Calculated properties

| Crystal | Case | Functional | Remark | Thermochemical onset at 0 K [eV] |
|---|---|---|---|---|
| the gas-phase dissociative electron attachment e⁻ + SiMe3(acac) → SiMe2(acac) + CH3⁻ | acac: acetylacetonato | ωB97M-V//ωB97X-D3(BJ) | not checked against measurements | 1.81 |
| Cl-loss channel forming WBr3⁻ in DEA to gaseous WClBr3 | - | ωB97M-V//ωB97X-D3(BJ) | not checked against measurements | 1.73 |
| ion-pair process [CuF]2(g) + e⁻ → CuF⁺(g) + CuF⁻(g) + e⁻ | - | PBE0-D3(BJ)//ωB97X-D3(BJ) | not checked against measurements; the double hybrid and the other functionals disagree | 10.79 |
| dissociative (e,2e) reaction of gas-phase RuF(OH) leading to neutral Ru(OH) and the F⁺ ion | - | CCSD(T)//ωB97X-D3(BJ) | not checked against measurements | 22.59 |
| the gas-phase dissociative electron attachment e⁻ + PCl2(NCO) → PCl2⁻ + NCO | - | CCSD(T)//ωB97X-D3(BJ) | not checked against measurements | 1.94 |
| electron-impact dissociative attachment of AlCl(AsH3) gas forming Al(AsH3) and Cl⁻ | - | r2SCAN-D4//ωB97X-D3(BJ) | not checked against measurements | 1.34 |
| ionizing electron–Sb(OH)2 collision producing Sb(OH) + OH⁺ + 2e in the gas phase | - | PBE0-D3(BJ)//ωB97X-D3(BJ) | not checked against measurements | 16.26 |
| the gas-phase dissociative ionization e⁻ + MoCpF → MoF + Cp⁺ + 2 e⁻ | - | ωB97M-V//ωB97X-D3(BJ) | not checked against measurements | 12.33 |
| electron-induced dipolar dissociation of gaseous YH2(OH) into H⁻ and YH(OH)⁺ | - | PBE0-D3(BJ)//ωB97X-D3(BJ) | not checked against measurements | 8.14 |
| the gas-phase dissociative ionization e⁻ + PCl2(NEt2) → PCl(NEt2) + Cl⁺ + 2 e⁻ | - | ωB97M-V//ωB97X-D3(BJ) | not checked against measurements | 16.56 |
| dissociative (e,2e) reaction of gas-phase SiF(NH2) leading to neutral Si(NH2) and the F⁺ ion | - | B2GP-PLYP-D3(BJ)//ωB97X-D3(BJ) | not checked against measurements | 23.64 |
| gas-phase ion-pair formation e⁻ + AsMe2(iPr) → AsMe(iPr)⁺ + CH3⁻ + e⁻ | - | CCSD(T)//ωB97X-D3(BJ) | not checked against measurements | 10.17 |
| the gas-phase dissociative ionization e⁻ + SeMe(vinyl) → SeMe + C2H3⁺ + 2 e⁻ | - | B2GP-PLYP-D3(BJ)//ωB97X-D3(BJ) | not checked against measurements | 11.68 |
| gas-phase dissociative electron attachment e⁻ + ZrF(NMe2)2 → ZrF(NMe2) + NMe2⁻ | - | r2SCAN-D4//ωB97X-D3(BJ) | not checked against measurements; a ground state's spin is unsure | 3.45 |
| dissociative attachment (e + SnS → Sn⁻ + S, gas phase) | - | PBE0-D3(BJ)//ωB97X-D3(BJ) | not checked against measurements | 3.56 |
| the gas-phase dissociative electron attachment e⁻ + Bi(NH2) → Bi + NH2⁻ | - | B2GP-PLYP-D3(BJ)//ωB97X-D3(BJ) | not checked against measurements | 1.38 |
| gas-phase dissociative electron attachment e⁻ + HfMeCl → HfCl + CH3⁻ | - | PBE0-D3(BJ)//ωB97X-D3(BJ) | not checked against measurements | 3.19 |
| electron-induced dipolar dissociation of gaseous OsO3 into O⁻ and OsO2⁺ | - | B2GP-PLYP-D3(BJ)//ωB97X-D3(BJ) | not checked against measurements | 14.80 |
| gas-phase dissociative electron attachment e⁻ + SiMe(NHMe) → SiMe + NHMe⁻ | - | r2SCAN-D4//ωB97X-D3(BJ) | not checked against measurements | 3.83 |
| dissociative (e,2e) reaction of gas-phase S3 leading to neutral S2 and the S⁺ ion | parent molecule: trisulfur | B2GP-PLYP-D3(BJ)//ωB97X-D3(BJ) | not checked against measurements | 12.76 |
| gas-phase dissociative electron attachment e⁻ + SnMeCl2 → SnCl2⁻ + CH3 | - | CCSD(T)//ωB97X-D3(BJ) | not checked against measurements | -0.66 |
| the gas-phase dissociative electron attachment e⁻ + InCl3(AsH3) → InCl3⁻ + AsH3 | - | r2SCAN-D4//ωB97X-D3(BJ) | not checked against measurements | -1.95 |
| gas-phase dissociative ionization e⁻ + SiCpH3 → SiCpH2 + H⁺ + 2 e⁻ | - | B2GP-PLYP-D3(BJ)//ωB97X-D3(BJ) | not checked against measurements | 17.40 |
| gas-phase dissociative electron attachment e⁻ + AlBr3(OMe2) → AlBr2(OMe2) + Br⁻ | - | B2GP-PLYP-D3(BJ)//ωB97X-D3(BJ) | not checked against measurements | 1.30 |